| compound | functional | nearest surface Mo distance from adsorbate Al [Å] | nearest surface Mo distance from adsorbate C [Å] | nearest surface Mo distance from adsorbate Cl [Å] | maximum Al-C bond length within the adsorbate [Å] | internal Al-Cl bond length of the adsorbate [Å] |
|---|---|---|---|---|---|---|
| Al(CH3)2Cl* on Mo(111) | rev-vdW-DF2 | 2.69 | 2.27 | 2.48 | 2.20 | 2.39 |